Simulation summary

With DFT (r2SCAN), we obtain for Ta2ZrN3 [Ima2] (on the lattice of Ta2NbN3) an electron-phonon resistivity at 300 K of 31.6 micro-ohm cm.
With DFT (PBEsol), we obtain for Sc2AsTe [P6_3/mmc, no. 194] an electron-phonon resistivity at 300 K of 24.4 micro-ohm cm.
With DFT (r2SCAN), we obtain for intermetallic PdAuAgCu [P4mm, no. 99] an electron-phonon resistivity at 300 K of 2.3 micro-ohm cm.
With DFT (r2SCAN), we obtain for CaNi2GaSi [I4mm] an electron-phonon resistivity at 300 K of 15.2 micro-ohm cm.
With DFT (r2SCAN), we obtain for Mg2Pd [I4/mmm] (on the lattice of Ti2Pd) an electron-phonon resistivity at 300 K of 4.0 micro-ohm cm.
Calculations on the titanium niobium carbide TiNbC2 [R-3m, no. 166] with DFT (r2SCAN) yield an electron-phonon resistivity at 300 K of 19.2 micro-ohm cm.
With DFT (PBEsol), we obtain for Ti2VSi2Ge [Cmmm, no. 65] an electron-phonon resistivity at 300 K of 55.0 micro-ohm cm.
Calculations on Ti3WAl4 [C2/m] with DFT (r2SCAN) yield an electron-phonon resistivity at 300 K of 22.6 micro-ohm cm.
With DFT (PBEsol), we obtain for BaZn2GeAl [I4mm] an electron-phonon resistivity at 300 K of 26.3 micro-ohm cm.
With DFT (r2SCAN), we obtain for TaGeSi [Cmmm, no. 65] an electron-phonon resistivity at 300 K of 10.4 micro-ohm cm. As measured, TaGeSi (P6222) has a resistivity of 60 μΩ cm (298 K).
Calculations on BaRu2GeAs [I4mm] with DFT (PBEsol) yield an electron-phonon resistivity at 300 K of 21.9 micro-ohm cm.
Calculations on the titanium niobium carbide TiNbC [I4_1md, no. 109] (on the lattice of TiVC) with DFT (r2SCAN) yield an electron-phonon resistivity at 300 K of 39.1 micro-ohm cm.
Calculations on Nb3W2Mo4 [P-3m1] with DFT (PBEsol) yield an electron-phonon resistivity at 300 K of 5.1 micro-ohm cm.
Calculations on the yttrium scandium tin nitride Y2Sc2Sn2N [I4/mmm, no. 139] with DFT (r2SCAN) yield an electron-phonon resistivity at 300 K of 95.9 micro-ohm cm.
Calculations on AgNi2In [P63/mmc] (on the lattice of MgNi2In) with DFT (PBEsol) yield an electron-phonon resistivity at 300 K of 13.1 micro-ohm cm.
With DFT (PBEsol), we obtain for Y4Al2O [I4/mmm] (on the lattice of Y4In2O) (remark: doubtful) an electron-phonon resistivity at 300 K of 120.1 micro-ohm cm.
With DFT (r2SCAN), we obtain for half-Heusler TiNiSb an electron-phonon resistivity at 300 K of 51.1 micro-ohm cm.
With DFT (PBEsol), we obtain for intermetallic Ir2Au [I4/mmm, no. 139] an electron-phonon resistivity at 300 K of 13.3 micro-ohm cm.
With DFT (PBEsol), we obtain for intermetallic Cu6MgAl [P-6m2, no. 187] an electron-phonon resistivity at 300 K of 5.0 micro-ohm cm.
With DFT (r2SCAN), we obtain for intermetallic CaLaRh2 [P4/mmm, no. 123] an electron-phonon resistivity at 300 K of 14.8 micro-ohm cm.
With DFT (PBEsol), we obtain for the hafnium tantalum vanadium nitride HfTa2V3N6 [P-6m2, no. 187] an electron-phonon resistivity at 300 K of 29.3 micro-ohm cm.
With DFT (r2SCAN), we obtain for NbWMo2Si8 [P4/mmm] an electron-phonon resistivity at 300 K of 22.8 micro-ohm cm.
With DFT (r2SCAN), we obtain for the nickel gallium antimonide NiGaSb [R-3m, no. 166] an electron-phonon resistivity at 300 K of 15.9 micro-ohm cm.
With DFT (PBEsol), we obtain for V4Ga2CN [P-3m1] an electron-phonon resistivity at 300 K of 21.6 micro-ohm cm.